Simulation summary

When a Ta atom occupying a Zr lattice site adjacent to an O-site vacancy in monoclinic ZrO₂ is calculated with DFT (r2SCAN), the energy of the lowest-lying structure found with net charge +3 and pair distance 4.91 Å, referenced to the closest pair is -0.09 eV and the energy of the lowest-lying structure found with net charge +3 and pair distance 5.02 Å, referenced to the closest pair is -0.07 eV. We ran DFT (r2SCAN) on a Ca atom occupying a Ga lattice site adjacent to a P atom occupying a N lattice site in wurtzite GaN (P6₃mc) (remark: Ca_Ga–P_N can rearrange into a lower defect) and found that its energy of the lowest-lying structure found with net charge -1 and pair distance 3.23 Å, referenced to the closest pair is -1.13 eV, its energy of the lowest-lying structure found with net charge -1 and pair distance 3.73 Å, referenced to the closest pair is -0.72 eV, its energy of the lowest-lying structure found with net charge -1 and pair distance 3.74 Å, referenced to the closest pair is -0.61 eV and its energy of the lowest-lying structure found with net charge -1 and pair distance 4.54 Å, referenced to the closest pair is -0.42 eV. We ran DFT (r2SCAN) on a F atom occupying an O lattice site adjacent to a Sr atom occupying a Hf lattice site in o-HfO₂ (Pca2₁) and found that its energy of the lowest-lying structure found with net charge -1 and pair distance 3.26 Å, referenced to the closest pair is 0.57 eV, its energy of the lowest-lying structure found with net charge -1 and pair distance 3.52 Å, referenced to the closest pair is 0.50 eV, its energy of the lowest-lying structure found with net charge -1 and pair distance 4.02 Å, referenced to the closest pair is 0.52 eV, its energy of the lowest-lying structure found with net charge -1 and pair distance 4.34 Å, referenced to the closest pair is 0.35 eV, its energy of the lowest-lying structure found with net charge -1 and pair distance 4.46 Å, referenced to the closest pair is 0.48 eV and its energy of the lowest-lying structure found with net charge -1 and pair distance 4.75 Å, referenced to the closest pair is 0.49 eV. We ran DFT (r2SCAN) on Mg on Si's site next to Ti on Si's site in beta-Si3N4 (P63/m) and found that its energy of the lowest-lying structure found with net charge -2 and pair distance 3.89 Å, referenced to the closest pair is -0.14 eV.